Simulation summary

formula & space group & functional & mean atomic volume [A^3/atom] \\
\hline
CNS$_2$Ti$_4$ & P$\bar{3}$m1, No. 164 & r2SCAN & 12.3 \\